| Formula | Space group | Theory | Remark | Result |
|---|---|---|---|---|
| LaInZnTeSe2 | Pm | MACE-MPA-0 (machine-learned potential) | - | shear modulus (Hill average) 11.83 GPa; Young's modulus (Hill average) 29.09 GPa; highest zone-centre vibration of the computed cell 186.8 cm⁻¹; energy of mixing from LaInZnTe3 and LaInZnSe3 in the P21/m structure -2.917 meV/atom; Poisson's ratio (Hill average) 0.229; longitudinal speed of sound in a polycrystal 2.576 km/s |
| cubic Ta₃Pt intermetallic | No. 223 | PET-OMAD-S (machine-learned potential) | - | shear modulus (Hill average) 98.50 GPa; Young's modulus (Hill average) 257.9 GPa; elastic constant C11 421.0 GPa; elastic constant C12 127.1 GPa; elastic constant C44 74.97 GPa; highest zone-centre vibration of the computed cell 250.2 cm⁻¹ |
| rhombohedral ordered AlAs₀.₄Sb₀.₆ | No. 160 | PET-OMAD-S (machine-learned potential) | - | shear modulus (Hill average) 28.71 GPa; Young's modulus (Hill average) 73.32 GPa; elastic constant C11 96.39 GPa; elastic constant C12 34.60 GPa; elastic constant C13 31.04 GPa; elastic constant C33 107.3 GPa |
| monoclinic ordered Hf₁.₂₅Zr₀.₇₅N | No. 8 | PET-OMAD-S (machine-learned potential) | - | shear modulus (Hill average) 83.23 GPa; Young's modulus (Hill average) 212.9 GPa; highest zone-centre vibration of the computed cell 523.4 cm⁻¹; energy of mixing from Hf2N and Zr2N in the P-3m1 structure -2.082 meV/atom; Poisson's ratio (Hill average) 0.279; longitudinal speed of sound in a polycrystal 4.971 km/s |
| monoclinic La₆NSe₃S₂ | No. 12 | PET-OMAD-S (machine-learned potential) | - | shear modulus (Hill average) 26.89 GPa; Young's modulus (Hill average) 71.96 GPa; Poisson's ratio (Hill average) 0.338; longitudinal speed of sound in a polycrystal 4.150 km/s; transverse speed of sound in a polycrystal 2.051 km/s; elastic Debye temperature 234.9 K |
| triclinic Co₃MoSiGe₃ | No. 1 | PET-OMat-S (machine-learned potential) | - | shear modulus (Hill average) 68.71 GPa; Young's modulus (Hill average) 179.9 GPa; highest zone-centre vibration of the computed cell 396.1 cm⁻¹; energy of mixing from MoCo3Si4 and MoCo3Ge4 in the R3 structure 10.22 meV/atom; Poisson's ratio (Hill average) 0.309; longitudinal speed of sound in a polycrystal 5.528 km/s |
| triclinic BiCdRbBr₅Cl | No. 1 | PET-OMAD-S (machine-learned potential) | - | shear modulus (Hill average) 4.30 GPa; Young's modulus (Hill average) 11.40 GPa; highest zone-centre vibration of the computed cell 206.8 cm⁻¹; energy of mixing from RbCdBiBr6 and RbCdBiCl6 in the P312 structure -0.633 meV/atom; Poisson's ratio (Hill average) 0.327; longitudinal speed of sound in a polycrystal 1.989 km/s |
| Sc2GeTe4 | I-4m2 | PBEsol | - | shear modulus (Hill average) 31.00 GPa; Young's modulus (Hill average) 77.68 GPa; elastic constant C11 136.7 GPa; elastic constant C12 12.43 GPa; elastic constant C13 12.63 GPa; elastic constant C33 123.1 GPa |
| HfZrH4S4 | C2/m | PET-OMAD-S+D3(BJ) (machine-learned potential) | - | shear modulus (Hill average) 14.40 GPa; Young's modulus (Hill average) 34.17 GPa; highest zone-centre vibration of the computed cell 3919 cm⁻¹; Poisson's ratio (Hill average) 0.187 |
| rhombohedral Al₃Ga₄P₃As₄ | No. 160 | PET-OMat-S (machine-learned potential) | - | shear modulus (Hill average) 42.29 GPa; Young's modulus (Hill average) 105.2 GPa; elastic constant C11 131.8 GPa; elastic constant C12 40.21 GPa; elastic constant C13 32.33 GPa; elastic constant C33 141.4 GPa |
| Fe5PtPdNi3 | Amm2 | EAM (force field) | - | shear modulus (Hill average) 44.24 GPa; Young's modulus (Hill average) 120.8 GPa; Poisson's ratio (Hill average) 0.365; longitudinal speed of sound in a polycrystal 4.444 km/s; transverse speed of sound in a polycrystal 2.049 km/s; elastic Debye temperature 300.8 K |
| antiperovskite Sr3NSb | Pm-3m | PBEsol | - | shear modulus (Hill average) 41.29 GPa; Young's modulus (Hill average) 97.31 GPa; elastic constant C11 111.1 GPa; elastic constant C12 20.08 GPa; elastic constant C44 38.69 GPa; Poisson's ratio (Hill average) 0.178 |
| tetragonal Y₃AgZn₂ intermetallic | No. 123 | PET-OMAD-S (machine-learned potential) | - | shear modulus (Hill average) 28.38 GPa; Young's modulus (Hill average) 73.95 GPa; elastic constant C11 85.46 GPa; elastic constant C12 50.93 GPa; elastic constant C13 50.62 GPa; elastic constant C33 86.61 GPa |
| orthorhombic CdZnMg₂S₃Se | No. 38 | MACE-MPA-0 (machine-learned potential) | - | shear modulus (Hill average) 19.59 GPa; Young's modulus (Hill average) 52.29 GPa; highest zone-centre vibration of the computed cell 303.6 cm⁻¹; energy of mixing from Mg2Cd2S3Se and Mg2Zn2S3Se in the Amm2 structure 22.23 meV/atom; Poisson's ratio (Hill average) 0.335; longitudinal speed of sound in a polycrystal 4.769 km/s |
| triclinic MnIr₂Ni₆ intermetallic | No. 2 | PET-OMat-S (machine-learned potential) | not the ground state | shear modulus (Hill average) 94.56 GPa; Young's modulus (Hill average) 232.6 GPa; Poisson's ratio (Hill average) 0.230; longitudinal speed of sound in a polycrystal 4.677 km/s; transverse speed of sound in a polycrystal 2.769 km/s; elastic Debye temperature 400.6 K |
| half-Heusler NiTiGe | No. 216 | MACE-MPA-0+D3(BJ) (machine-learned potential) | - | shear modulus (Hill average) 70.49 GPa; Young's modulus (Hill average) 182.7 GPa; elastic constant C11 227.4 GPa; elastic constant C12 109.9 GPa; elastic constant C44 79.61 GPa; Poisson's ratio (Hill average) 0.296 |
| Y5Sc3As7P | R3m | PET-OMAD-S (machine-learned potential) | - | shear modulus (Hill average) 52.12 GPa; Young's modulus (Hill average) 129.1 GPa; highest zone-centre vibration of the computed cell 261.3 cm⁻¹; energy of mixing from Y5Sc3As8 and Y5Sc3P8 in the R-3m structure 3.492 meV/atom; Poisson's ratio (Hill average) 0.238; longitudinal speed of sound in a polycrystal 5.332 km/s |
| AgAlSTe | Cc | HSE06 | - | shear modulus (Hill average) 19.71 GPa; Young's modulus (Hill average) 52.61 GPa; Poisson's ratio (Hill average) 0.335; longitudinal speed of sound in a polycrystal 4.085 km/s; transverse speed of sound in a polycrystal 2.035 km/s; elastic Debye temperature 230.4 K |
| monoclinic Mg₂Pd₂In₃ intermetallic | No. 12 | MACE-MPA-0 (machine-learned potential) | - | shear modulus (Hill average) 20.81 GPa; Young's modulus (Hill average) 56.36 GPa; Poisson's ratio (Hill average) 0.354; longitudinal speed of sound in a polycrystal 3.666 km/s; transverse speed of sound in a polycrystal 1.743 km/s; elastic Debye temperature 211.7 K |
| trigonal Co₇Pd₂Ni₅ intermetallic | No. 156 | PET-OMat-S (machine-learned potential) | - | shear modulus (Hill average) 76.79 GPa; Young's modulus (Hill average) 202.2 GPa; elastic constant C11 306.8 GPa; elastic constant C12 138.3 GPa; elastic constant C13 109.5 GPa; elastic constant C33 326.4 GPa |
| monoclinic Al₄NP₃ | No. 8 | PBEsol | - | shear modulus (Hill average) 52.20 GPa; Young's modulus (Hill average) 133.5 GPa; Poisson's ratio (Hill average) 0.279; Vickers hardness (empirical estimate) 7.882 GPa |
| trigonal titanium platinum selenide Ti₂PtSe₆ | No. 162 | r²SCAN+rVV10 | - | shear modulus (Hill average) 17.29 GPa; Young's modulus (Hill average) 44.44 GPa; elastic constant C11 102.0 GPa; elastic constant C12 34.07 GPa; elastic constant C13 14.75 GPa; elastic constant C33 33.23 GPa |
| In5ScN6 | Pmm2 | MACE-MPA-0 (machine-learned potential) | - | shear modulus (Hill average) 44.60 GPa; Young's modulus (Hill average) 118.0 GPa; highest zone-centre vibration of the computed cell 581.1 cm⁻¹; Poisson's ratio (Hill average) 0.323; longitudinal speed of sound in a polycrystal 5.292 km/s; transverse speed of sound in a polycrystal 2.704 km/s |
| orthorhombic calcium zinc oxide CaZnO₂ | No. 62 | MACE-MPA-0 (machine-learned potential) | - | shear modulus (Hill average) 54.38 GPa; Young's modulus (Hill average) 137.3 GPa; highest zone-centre vibration of the computed cell 579.0 cm⁻¹; Poisson's ratio (Hill average) 0.262; longitudinal speed of sound in a polycrystal 6.062 km/s; transverse speed of sound in a polycrystal 3.442 km/s |
| orthorhombic Y₂CoIn intermetallic | No. 63 | PET-OMat-S (machine-learned potential) | - | shear modulus (Hill average) 22.16 GPa; Young's modulus (Hill average) 58.90 GPa; highest zone-centre vibration of the computed cell 200.1 cm⁻¹; Poisson's ratio (Hill average) 0.329; longitudinal speed of sound in a polycrystal 3.783 km/s; transverse speed of sound in a polycrystal 1.909 km/s |
| monoclinic Mg₂SbAsTe₄Br₂ | No. 8 | MACE-MPA-0 (machine-learned potential) | - | shear modulus (Hill average) 9.78 GPa; Young's modulus (Hill average) 24.16 GPa; highest zone-centre vibration of the computed cell 236.9 cm⁻¹; energy of mixing from MgSbTe2Br and MgAsTe2Br in the C2/m structure 1.942 meV/atom; Poisson's ratio (Hill average) 0.235; longitudinal speed of sound in a polycrystal 2.490 km/s |
| monoclinic Pd₃Ag₂Hg₂ intermetallic | No. 15 | PET-MAD-S 1.6 (machine-learned potential) | - | shear modulus (Hill average) 31.05 GPa; Young's modulus (Hill average) 85.57 GPa; highest zone-centre vibration of the computed cell 172.5 cm⁻¹; Poisson's ratio (Hill average) 0.378; longitudinal speed of sound in a polycrystal 3.494 km/s; transverse speed of sound in a polycrystal 1.548 km/s |
| tetragonal ordered MgS₀.₈Te₀.₂ | No. 87 | PET-OMAD-S (machine-learned potential) | - | shear modulus (Hill average) 44.27 GPa; Young's modulus (Hill average) 108.3 GPa; elastic constant C11 127.0 GPa; elastic constant C12 37.16 GPa; elastic constant C13 33.40 GPa; elastic constant C33 124.2 GPa |
| YSc2Al6 | P6/mmm | PET-OMat-S (machine-learned potential) | - | shear modulus (Hill average) 61.98 GPa; Young's modulus (Hill average) 147.1 GPa; elastic constant C11 169.3 GPa; elastic constant C12 47.00 GPa; elastic constant C13 39.17 GPa; elastic constant C33 124.0 GPa |
| triclinic cesium indium bromide CsInBr₃ | No. 2 | PBEsol | - | shear modulus (Hill average) 3.88 GPa; Young's modulus (Hill average) 10.16 GPa; Poisson's ratio (Hill average) 0.308; longitudinal speed of sound in a polycrystal 1.899 km/s; transverse speed of sound in a polycrystal 1.000 km/s |
| monoclinic ThPo₂Br₂ | No. 12 | PET-MAD-S 1.6 (machine-learned potential) | - | shear modulus (Hill average) 10.96 GPa; Young's modulus (Hill average) 28.34 GPa; Poisson's ratio (Hill average) 0.293; longitudinal speed of sound in a polycrystal 2.252 km/s; transverse speed of sound in a polycrystal 1.218 km/s; elastic Debye temperature 122.1 K |
| monoclinic Zn₃Hg₂S₃Te₂ | No. 8 | Stillinger-Weber (force field) | - | shear modulus (Hill average) 26.60 GPa; Young's modulus (Hill average) 71.31 GPa; highest zone-centre vibration of the computed cell 426.5 cm⁻¹; Poisson's ratio (Hill average) 0.340; longitudinal speed of sound in a polycrystal 4.188 km/s; transverse speed of sound in a polycrystal 2.061 km/s |